DFT results

1. protonolysis reaction BH(CH3)2(g) + H2(g) → BH2CH3(g) + CH4(g): ωB97X-D3(BJ) distance between the B and C atoms of the reacting bond in the first reactant 1.57 angstrom, Mayer bond order of the reacting B-C bond in the first reactant 1.17, B partial charge in the first reactant (Hirshfeld scheme) 0.19 e, second-reactant H-H bond length for the bond that reacts 0.76 angstrom, Mayer bond order for the H-H bond of the second reactant that undergoes reaction 1.00